Calculated properties

* VHf4TaC6 (space group P1, no. 1), neutral vanadium-on-Hf antisite defect (site 3 of 4), 36-atom supercell, referenced to the pure elements: DFT (PBEsol) E_form 1.77 eV
* In5AlN3P3 (space group P3m1, no. 156), neutral In_P (site 3 of 3), 36-atom supercell, referenced to the pure elements: hybrid DFT (HSE06) (remark: doubtful: it includes the strain energy of another functional's geometry) E_form 4.16 eV
* Rb2NaScBr6 (space group I4/m), neutral H interstitial, 30-atom cell, from the pure elements: PET-OMat-S (machine-learned potential) E_form 2.30 eV
* Ga3AlN2As2 (space group Pm, no. 6), neutral As_N (next to 1 Al and 3 Ga), 32-atom supercell, referenced to the pure elements: DFT (r2SCAN) E_form -0.46 eV